Simulation summary

formula & symmetry & system & functional & remark & result \\
\hline
Si₂ON₂ & Cmc2₁ & cobalt interstitial defect & DD-RSH-CAM & a lower state may be missing; less sure for a partly filled d or f shell; a charge may not be stable; the host's gap may be too wide; this method missed its lab check & E(-/2-) - E_VBM 7.54 eV; E_CBM - E(-/2-) 0.57 eV \\
gas-phase dissociation ZnMe(OEt) → ZnMe + OEt & - & - & ωB97M-V//ωB97X-D3(BJ) & not checked against measurements; a structure keeps a stray imaginary mode & bond cleavage energy at 0 K 3.67 eV \\
the reaction NH* → H* + N* on Si/Ti-terminated Ti5Si3(0001) & - & - & r2SCAN+rVV10//rev-vdW-DF2 & not checked against measurements; run without spin, with rev-vdW-DF2's change with spin added; the program warned about an electronic state & ΔE of reaction with adsorbates at infinite separation -1.29 eV \\
MoO(NH₂)Cl* dissociation to MoOCl* + NH₂* on β-Mo₂N(001) (Mo/N termination) & - & - & rev-vdW-DF2 & - & d(Mo–N) at the transition state for the bond being cleaved 2.91 angstrom; magnitude of the imaginary vibrational wavenumber at the saddle point, slab kept rigid 165 cm-1; Q_ads^TS (Bader, net) -1.13 e; zero-point energy correction to the forward activation energy -0.05 eV \\
the gas-phase ion-pair formation e⁻ + ZrCl3(NH2) → ZrCl3⁺ + NH2⁻ + e⁻ & - & - & PBE0-D3(BJ)//ωB97X-D3(BJ) & not checked against measurements & reaction threshold energy from thermochemistry at 0 K 11.43 eV \\
Cu₂O(100) with 5.6 bridging OH/nm² (model of native copper oxide) & - & reaction Ru(EtCp)2 → C14H17Ru* + H* (by C-H scission, and then H2O leaves to the gas; Ru(EtCp)2 = bis(ethylcyclopentadienyl)ruthenium) at a full inhibitor layer of ethanol (bound by EtOH + OH* → C2H5O* + H2O; 5.6 per nm²), less one molecule per cell,, lateral cell area 1.43 nm², under 10 Pa of gas & transition-state theory on rev-vdW-DF2//r2SCAN+rVV10 & not checked against measurements; from a constrained structure, not a true saddle; the highest top is that of the by-product's leaving; with estimated vibrations & E_a(from adsorbed state, 250 °C) in the Arrhenius rate law 1.77 eV; log k (base 10, k in s⁻¹) for the surface reaction from the adsorbed state at 250 °C -3.0; log10 of the reaction probability at 250 °C -16.8 \\
amorphous In2O3 & - & In atom (bonded to 6 O at 2.08 to 2.51 Å), defect-free, quenched sample 2 & LAK on r2SCAN geometries & such values missed their lab check, which had only other elements; a learned potential made the glass & ¹¹⁵In quadrupolar coupling constant C_Q 216 MHz \\
F-terminated amorphous SiO₂ (4.1 F nm⁻²) & - & reaction F* + RuO4 → RuO4F* (bound by one of its O in the place of that F), lateral cell area 1.45 nm², under 10 Pa of gas & transition-state theory on rev-vdW-DF2//r2SCAN+rVV10 & this method missed its lab check on sticking probabilities; one patch of a glass that a learned potential made; the product can fall back, so it assumes a further step that takes 1 s; the product is barely a minimum; the saddle may be that of another motion; the slab has a lower form; with estimated vibrations & log10 of the net rate per site in s⁻¹ at 150 °C, for this reaction in the absence of competing ones -26.8; log10 of the net rate per site in s⁻¹ at 250 °C, for this reaction in the absence of competing ones -24.1; log10 of the net rate per site in s⁻¹ at 350 °C, for this reaction in the absence of competing ones -22.2; log10 of the net rate per site in s⁻¹ at 450 °C, for this reaction in the absence of competing ones -20.9 \\